Within DFT (r2SCAN), tetragonal BaSiCl5F [I4mm, tetragonal] (remark: doubtful: the cell and its end members may not have kept one structure) is found to have an energy of mixing from BaSiF6 and BaSiCl6 in the Fm-3m structure of -9.942 meV/atom.